Calculated properties

Compound & Symmetry & Case & Functional & Remark & Result \\
\hline
β-Ga2O3 (C2/m) with H on 2.78% of the O sites (1.6×10²¹ cm⁻³) & - & periodic array of neutral dopants, site beside 3 Ga (1 of them tetrahedral), at the undoped r2SCAN lattice, site symmetry m, no spin-orbit coupling & LAK on r2SCAN geometries & not checked against measurements; another form is close in energy, and other methods may prefer it & dopant-induced VB edge shift (host-core reference) -0.047 eV; valence-band-edge spectral weight after doping 90 %; H contribution to the valence band maximum 0.0 %; CBM shift upon doping, with host-core alignment 0.169 eV; unfolded weight at the conduction band edge E$_{c}$ 93 %; H share of the CB edge 1.7 % \\
substitutional Cu on one Al site 2.8 Å below the Al-terminated RuAl(100) surface & - & - & rev-vdW-DF2 & - & perpendicular height of copper measured from the outermost atoms of the clean surface -2.80 Å; Cu offset from the lattice site 0.02 Å; shortest Cu–Ru distance 2.58 Å; shortest Cu–Al distance 2.77 Å; Bader charge on Cu 0.04 e; Δr$_{max}$ (host atoms) 0.03 Å \\
regular Si-Si bond near the SiO$_{2}$/Si$_{0.75}$Ge$_{0.25}$(001) interface with Si$_{0.75}$Ge$_{0.25}$ strained to Si & - & 1.6 Å into the Si0.75Ge0.25 from interface 1, total charge 0, reaction: Si-Si + NH3 → Si-NH2 + H-Si & r2SCAN & one path at one site in one model; the start differs between HSE06 and r2SCAN; not checked against measurements & E$_{IS}$ relative to neutral site + NH$_{3}$(g) 0.34 eV \\
an O vacancy with added 2 H near the interface of amorphous Al2O3 on bixbyite In2O3(001) & - & 2.4 Å into the bixbyite In2O3 from interface 1 & TASK & one site in one model; a metastable level in HSE06; the passivant doesn't stay bonded at the defect; its depth differs with its charge; the same calculation in HSE06 missed its lab check & thermodynamic charge transition level ε(+3/+2) above the valence-band maximum of bixbyite In$_{2}$O$_{3}$ 0.39 eV \\
the gas-phase dissociation AlCl2(NCO)⁺ → AlCl2⁺ + NCO & - & - & ωB97M-V//ωB97X-D3(BJ) & not checked against measurements & ΔE$_{diss}$(0 K) 1.95 eV \\
free-standing (001) slab of polar orthorhombic (Pca21) ZrO$_{2}$ with 4 cation layers & - & polar axis c, in-plane lattice relaxed, with areas as cut, bare, faces named by its polarization as cut & one-shot HSE06 on r2SCAN+rVV10 orbitals and geometries & not checked against measurements; the film left that phase as it relaxed, and what it became depends on the search; the k-mesh can miss a band edge & ionisation energy of the positively polarised face 9.14 eV; IE of the P⁻ face 9.14 eV; P+ surface electron affinity 3.18 eV; P− surface electron affinity 3.18 eV; calculated band gap (counting any surface states) 5.97 eV \\
5-layer stack of WSe2 in AbA BcB CaC BcB CbC stacking & - & sites lettered from the bottom, anions in capitals & rev-vdW-DF2 & not checked against measurements & calculated band gap 1.05 eV \\
loss of one H atom from adsorbed BHBr$_{2}$ to the Mo(321) surface, leaving BBr$_{2}$* and H* & - & - & rev-vdW-DF2 & - & r(B···H) of the scissile bond in the transition structure 1.89 Å; transition-state imaginary-mode wavenumber with immobile slab atoms, sign dropped 847 1/cm; net QTAIM charge on the adsorbate in the transition state -1.00 e; change in forward activation energy on including zero-point energy -0.11 eV \\
EI fragmentation WO$_{2}$(NH$_{2}$) + e⁻ → [NH$_{2}$]⁺ + WO$_{2}$ + 2e⁻ (gas phase) & - & - & r2SCAN-D4//ωB97X-D3(BJ) & not checked against measurements & reaction threshold energy from thermochemistry at 0 K 15.70 eV \\
CoSi$_{2}$ & Fm-3m & Mn in an interstitial position (Mn$_\text{i}$) & PBEsol & not checked against measurements & ΔE$_{f}$ relative to the most stable Mn site (Co-rich limit set by E$_{f}$ = 0 for a native defect) 0.00 eV; ΔE$_{f}$ relative to the most stable Mn site (Si-rich limit set by E$_{f}$ = 0 for a native defect) 0.00 eV; formation energy relative to the most stable Mn site, at the midpoint of the chemical potential range 0.00 eV \\
free-standing (111) slab of polar orthorhombic (Pca21) Hf$_{0.5}$Zr$_{0.5}$O$_{2}$ with 5 cation layers & - & polar axis c, Hf and Zr in alternate planes, at +3% biaxial strain, with 1 × (OH⁻ added on the positive face and H⁺ added on the negative face) per 48 Å² cell & r2SCAN on r2SCAN+rVV10 geometries & not checked against measurements & E$_{rel}$ of the parent bulk at equal strain (ref. unstrained bulk m-phase, P21/c) 104.6 meV per cation \\
dissociative electron attachment to gas-phase Y(OH)$_{2}$ forming OH⁻ and Y(OH) & - & - & CCSD(T)//ωB97X-D3(BJ) & not checked against measurements & reaction threshold energy from thermochemistry at 0 K 3.08 eV \\